According to r²SCAN+rVV10, Pd3Sn (111) deposited on TaSb2 (10-1) has a work of separation of 1.69 J/m², a shortest distance across of 2.53 Å and a contact potential of -0.05 eV.
At the r2SCAN level, Sn3Ru on amorphous SiO2 (remark: a learned potential made the glass) shows an effective work function of 4.448 eV, a work function of the parted electrode of 4.345 eV and a unrelaxed work of separation of 0.081 J/m².
According to r²SCAN+rVV10, PdCoO2 (0001) deposited on Al4CO4 (110) (remark: this method failed a lab check: work of separation) has a work of separation of 2.45 J/m².
At the HSE06 level, Ti5Si3(0001)/Si(111) contact with Bi dopant atoms on interfacial Si sites (1.95×10¹⁴ per cm²) (remark: a nearly equal site gives another shift; this method puts another site lower; an idealized interface; the same calculation in r2SCAN failed its lab check) shows an electron barrier of 0.40 eV and a hole barrier of 0.76 eV.